surface reaction WOF4(ads) + SiCl3(ads) → WOF3(ads) + SiCl3F(ads) on Si-terminated tetragonal WSi2(112) by harmonic transition-state theory on optB88-vdW//rev-vdW-DF2 (remark: the same calculation in rev-vdW-DF2 missed its lab check on barriers; further bonds break past the saddle) → log10 of the forward rate constant in s⁻¹ (200 °C, per site at unit coverages) 4.0, log10 of the forward rate constant in s⁻¹ (300 °C, per site at unit coverages) 5.4, log10 of the forward rate constant in s⁻¹ (400 °C, per site at unit coverages) 6.4, log10 of the backward rate constant in s⁻¹ (300 °C, per site at unit coverages) -3.0
ZrO2(-111) (monoclinic, hydroxylated, bridging OH at 4.5 nm⁻²), Si atom (in SiH2; bonded to 2 H, and to 2 O of the surface) of reacted SiH2Cl2 (split into SiH2 (on O) and 2 × Cl (on Zr)), coverage 0.75 per nm² by r²SCAN on r²SCAN+rVV10 geometries (remark: other products may be lower) → Bader charge of Si (ground state) 2.88 e, Bader charge of Si (with the core hole, counting its charge) 2.42 e, adsorbate's gain of Bader electrons with the core hole (which overstates the charge transfer) 0.45
second transition state in the aqueous cleavage of the Si-N bond of Si(OH)3-NHSiH3 (a cluster model of silicon nitride) by two HF, 3 further explicit waters, etchant at 1 mol/L, its parts already together, associative path; at this point: Si-N breaks by B3LYP-D4/C-PCM → Si-N distance (bond to the leaving group) 2.641 Å, magnitude of the imaginary frequency 72 cm-1
amorphous Al2O3 with 7.2 OH/nm², reaction O-H* + MoO2Cl2 → O-MoO2Cl* + HCl at a full inhibitor layer of 1,3-diisopropylimidazol-2-ylidene (bound by IiPr → IiPr*; 0.9 per nm²), 1.11 nm² cell, gas at 10 Pa by transition-state theory on ωB97M-V//r²SCAN+rVV10 (remark: not checked against measurements; one patch of a glass that a learned potential made; the slab has a lower form; with estimated vibrations) → log10 of the net rate per site in s⁻¹, ignoring competing reactions (250 °C) 4.1, log10 of the net rate per site in s⁻¹, ignoring competing reactions (400 °C) 4.2, log10 of the net rate per site in s⁻¹, ignoring competing reactions (550 °C) 4.1